Simulation summary

| compound | space group | system | method | remark | result |
|---|---|---|---|---|---|
| Mg2Sc3Cu | P4/mmm | - | r²SCAN+SOC | doubtful: it includes the strain energy of another functional's geometry | E_f -0.12 eV per atom |
| Ag2ZnGa | I-4m2 | - | r²SCAN+D3(BJ) | doubtful: it includes the strain energy of another functional's geometry | E_f 0.02 eV per atom |
| YTi2N3 | I4/mmm | pressure: 6 GPa | revTPSS | - | V/N 11.0 Å3/atom |
| AuInS2 | R-3m | -1% [0001] uniaxial strain | r²SCAN | - | V/N 23.8 Å3/atom |